Computed values

Cl diffusion along the Σ13 (431)[-111] symmetric tilt grain boundary in fcc Cu by DFT-r2SCAN (remark: this method missed its lab check; may depend on the cell's width) → activation energy in the easiest direction minus the bulk's -0.20 eV, activation energy in the easiest direction minus the bulk's, plus the segregation energy -1.46 eV